compound  symmetry  method  result
Ta2ScB6  P6/mmm  PBE  density 9.26 g/cm³; decomposition energy ΔEd (compound minus competing phases) -97 meV/atom; energy of cohesion 7.24 eV per atom; electronic density of states at the Fermi level N(EF) 0.21 per eV per atom
α-BaZrP2O8  C2/m  HSE06  total magnetic moment per atom 0.0 Bohr magnetons per atom